With r2SCAN+U, with HSE06's ε∞, we obtain for Bi3Fe2GaO9 in Cc a highest Γ-point phonon frequency including LO–TO splitting of 667 cm⁻¹.

Calculations on orthorhombic lanthanum titanium trioxide in Pnma with r2SCAN+U with independent particles and r2SCAN+U's gap, where absorption reaches 1 per μm (remark: by direct transitions alone, 0.27 eV above the indirect gap) yield an absorption onset (α = 1 μm⁻¹) of 1.31 eV.